Calculated properties

[r2SCAN ΔSCF] zinc-blende ZnS, vacancy-H pair (Vac_S–H_i), charge -1, atom: S with 4 Zn at 2.31 to 2.69 Å, 3.6 Å from the defect (remark: such values missed their lab check, which had only other elements): change in sulfur 2p binding energy from its perfect-crystal value = -0.59 eV, initial-state component of the sulfur 2p XPS chemical shift, referenced to the defect-free host = -0.50 eV, core-hole screening component of the sulfur 2p XPS chemical shift vs. the defect-free crystal = -0.09 eV